| Formula | Symmetry | Case | Functional | Remark | Result |
|---|---|---|---|---|---|
| HfSi₂ | Cmcm | isolated 1.82 nm thick (001) slab, 10-layer slab | PBEsol on rescaled r2SCAN geometries | this method missed its lab check on elements' work functions | Φ 4.38 eV |
| Pd2Al3 | P-3m1 | free-standing 0.44 nm diameter [0001] nanowire, 5 atoms per repeat, as Al3Pd2 | PBEsol on rescaled r2SCAN geometries | this method missed its lab check on elements' work functions | Φ 4.17 eV |
| VSi₂ | P6₂22 | isolated [0001] wire in vacuum, 0.61 nm in diameter,, modeled as a periodic V₅Si₁₀ cell of 15 atoms | PBEsol on rescaled r2SCAN geometries | this method missed its lab check on elements' work functions; partly reconstructed from the ideal cut | Φ 4.77 eV |
| clean Ir(100) surface after uptake of 3.4 F atoms/nm² | - | A = 1.18 nm² per surface cell | r2SCAN+rVV10 | this method missed its lab check on level shifts | electron work function 6.06 eV; work function shift with respect to the unmodified surface 0.33 eV |
| surface formed by adsorbing 21.3 O per nm² on clean NiSi(010) (Miller indices in the Pnma cell whose shortest axis is b) | - | A = 1.13 nm² per surface cell | r2SCAN+rVV10 | a rebuilt layer, which a real surface needn't reach; the starting surface has a lower form | electron work function 5.49 eV; work function shift with respect to the unmodified surface 0.71 eV |
| Al3Zr | I4/mmm | free-standing 0.94 nm diameter [100] nanowire, D023 structure, 16 atoms per repeat, as Al12Zr4 | PBEsol on rescaled r2SCAN geometries | this method missed its lab check on elements' work functions | Φ 3.80 eV |
| TaC | Fm3̄m | isolated 1.16 nm thick (111) slab, 9 atomic layers, symmetric Ta termination | r2SCAN | this method missed its lab check on elements' work functions | Φ 4.80 eV |
| clean Pd(100) surface after uptake of 19.8 Cl atoms/nm² | - | A = 1.21 nm² per surface cell | rev-vdW-DF2//r2SCAN+rVV10 | a rebuilt layer, which a real surface needn't reach; its electronic state is in doubt; r2SCAN+rVV10 missed its lab check on level shifts; r2SCAN+rVV10's magnetism here may be an artefact | electron work function 6.11 eV; work function shift with respect to the unmodified surface 0.72 eV |
| clean Co(0001) surface after uptake of 14.3 Cl atoms/nm² | - | A = 0.63 nm² per surface cell | RPBE//r2SCAN+rVV10 | a rebuilt layer, which a real surface needn't reach; r2SCAN+rVV10 missed its lab check on level shifts | electron work function 6.38 eV; work function shift with respect to the unmodified surface 1.55 eV |
| layer of adsorbed CH₃O on the Al/Cu-terminated (101) facet of θ-CuAl₂ | - | lateral cell area: 1.41 nm² | rev-vdW-DF2 | lies above a mixture of thinner and denser layers in rev-vdW-DF2 | work function at an adsorbate density of 2.8 nm⁻² 3.71 eV; mean Bader partial charge summed over each adsorbate, at 2.8 adsorbates per square nanometer -0.85 e |
| OsSi | Pm3̄m | isolated 0.42 nm thick (110) slab, 2-layer slab | PBEsol on rescaled r2SCAN geometries | this method missed its lab check on elements' work functions | Φ 5.22 eV |
| ScAl₂ | Fd3̄m | isolated 2.4 nm thick (111) slab, slab of 21 atomic layers cleaved to leave Al 1.64 Å above the underlying Sc plane on each face | PBEsol on rescaled r2SCAN geometries | this method missed its lab check on elements' work functions | Φ 4.37 eV |
| Al3Hf | I4/mmm | free-standing 2.88 nm thick (001) film, D022 structure, 13 atomic layers, both faces Al-terminated | r2SCAN | this method missed its lab check on elements' work functions | Φ 4.26 eV |
| IrAl₃ | P6₃/mmc | isolated [21̄1̄0] wire in vacuum, 1.35 nm in diameter,, modeled as a periodic Al₃₀Ir₁₀ cell of 40 atoms | PBEsol on rescaled r2SCAN geometries | this method missed its lab check on elements' work functions | Φ 4.44 eV |
| RhSi | Pnma | free-standing 0.61 nm diameter [100] nanowire, 12 atoms per repeat, as Rh6Si6 | RPBE on rescaled r2SCAN geometries | this method missed its lab check on elements' work functions | Φ 4.50 eV |
| TiSi | Pnma | isolated 1.95 nm thick (100) slab, slab of 24 atomic layers cleaved to leave Ti 0.86 Å above the underlying Si plane on each face | RPBE on rescaled r2SCAN geometries | this method missed its lab check on elements' work functions | Φ 2.81 eV |